Calculated properties

α-Al2O3 (R-3c), Hf on Al's site next to interstitial H, charge -2
functional: r2SCAN meta-GGA
remark: the vacancy's electrons may be shared out unevenly
net Bader charge of one oxygen atom located 2.8 Å from the centre of the defect: -1.58 e
net Bader charge of one aluminum atom located 2.8 Å from the centre of the defect: 2.51 e
mean QTAIM charge q(O) of 2 atoms 3.0 Å from the centre of the defect: -1.67 e
net Bader charge of one oxygen atom located 3.1 Å from the centre of the defect: -1.69 e
net Bader charge of one aluminum atom located 3.2 Å from the centre of the defect: 2.51 e
net Bader charge of one oxygen atom located 3.5 Å from the centre of the defect: -1.62 e